Computed values

monoclinic Pb4Cd2SnTe7 (space group Cm, no. 8), Sb substitutional on Pb (site 2 of 4), 1-in-12 replacement by DFT-LDA -> calculated highest occupied to lowest unoccupied eigenvalue gap 0.000 eV
monoclinic SnPtS2Te2 (space group Pm, no. 6) by HSE06+D3(BJ) -> calculated highest occupied to lowest unoccupied eigenvalue gap 0.148 eV, calculated widest DOS gap near the Fermi level E_F 0.502 eV
trigonal HfPt4S2Se8 (space group P-3m1, no. 164), neutral S vacancy, simulation box of 45 atoms by HSE06+D3(BJ) -> calculated highest occupied to lowest unoccupied eigenvalue gap 0.196 eV, calculated widest DOS gap near the Fermi level E_F 0.202 eV
Ga4GeSb2Se (space group I-42m), S substituting for Sb, 1 in 10 by hybrid DFT (HSE06) -> calculated highest occupied to lowest unoccupied eigenvalue gap 0.000 eV